Simulation summary

formula, symmetry, method, result
C13H13N5S, P-1, r2SCAN+rVV10, enthalpy of formation -0.01 eV/atom
C21H16N2, P-1, r2SCAN+rVV10, Bader partial charge averaged over C sites 0.06 e; Bader partial charge averaged over H sites 0.08 e; Bader partial charge averaged over N sites -1.23 e